C7H6ClNS (P-1)
functional: r²SCAN+rVV10
elastic constant C11: 16.2 GPa
elastic constant C12: 6.9 GPa
elastic constant C13: 7.7 GPa
elastic constant C22: 25.6 GPa
elastic constant C23: 5.9 GPa
elastic constant C33: 42.7 GPa

Zr4Zn3 (P6/mmm)
functional: r²SCAN
elastic constant C11: 170 GPa
elastic constant C12: 78.6 GPa
elastic constant C13: 61.9 GPa
elastic constant C33: 183 GPa
elastic constant C44: 55.0 GPa

BaAg2ZnF8 (P-1)
functional: r²SCAN
elastic constant C45: -4.6 GPa
elastic constant C46: -3.1 GPa
elastic constant C56: -3.9 GPa

Zr6As2O (C2/m)
functional: r²SCAN
elastic constant C44: 84.3 GPa
elastic constant C55: 74.3 GPa
elastic constant C66: 85.6 GPa
elastic constant C15: 0.3 GPa
elastic constant C25: 9.4 GPa
elastic constant C35: -13.1 GPa

YMn3Al9 (C2/m)
functional: r²SCAN
elastic constant C11: 182 GPa
elastic constant C12: 42.3 GPa
elastic constant C13: 32.2 GPa
elastic constant C22: 181 GPa
elastic constant C23: 66.7 GPa
elastic constant C33: 191 GPa

β-Ga2O3
functional: r²SCAN
elastic constant C46: 19.1 GPa

Ta4W3Ru (Pmmm)
functional: r²SCAN
elastic constant C44: 138 GPa
elastic constant C55: 99.4 GPa
elastic constant C66: 102 GPa

1T-Nb2CS2
functional: r²SCAN+rVV10
elastic constant C11: 278 GPa
elastic constant C12: 59.0 GPa
elastic constant C13: 20.1 GPa
elastic constant C33: 72.9 GPa
elastic constant C44: 18.7 GPa
elastic constant C14: -0.8 GPa

K2ScSi4O10F (I4/m)
functional: r²SCAN
elastic constant C11: 184 GPa
elastic constant C12: 59.6 GPa
elastic constant C13: 16.9 GPa
elastic constant C33: 145 GPa
elastic constant C44: 40.5 GPa
elastic constant C66: 16.7 GPa

Pt2AlCrO8 (Immm)
functional: r²SCAN
elastic constant C44: 32.3 GPa
elastic constant C55: 166 GPa
elastic constant C66: 87.9 GPa

La3AuTe2 (C2/m)
functional: r²SCAN+rVV10
elastic constant C11: 83.3 GPa
elastic constant C12: 45.0 GPa
elastic constant C13: 48.1 GPa
elastic constant C22: 79.9 GPa
elastic constant C23: 47.2 GPa
elastic constant C33: 81.4 GPa

Pd3Ag4 (Immm)
functional: r²SCAN
elastic constant C44: 66.3 GPa
elastic constant C55: 25.6 GPa
elastic constant C66: 65.6 GPa